rev-vdW-DF2 run on Ru in place of one Ta atom 4.6 Å below the Ta(110) surface (remark: this method missed its lab check on pure metals) finished: ΔE_sub (Ru from Ru(s), Ta to Ta(s)) = -1.17 eV